Q: What does r²SCAN give for Ba2TlIn in Fm-3m?
A: The formation energy is -0.52 eV per atom.

Task: estimate the r²SCAN+rVV10 result for IrTeI in F-43m.
Answer: density 8.42 g/cm³, energy above competing phases 37 meV/atom and cohesive energy 4.07 eV/atom

Task: estimate the GGA-PBE result for AgBa2ReO6 in Fm-3m.
Answer: density 7.13 g/cm³, energy above competing phases 49 meV/atom and cohesive energy 5.26 eV/atom

Task: estimate the r²SCAN result for Li2MgZn2 in P4_12_12.
Answer: volume 15.7 Å³ per atom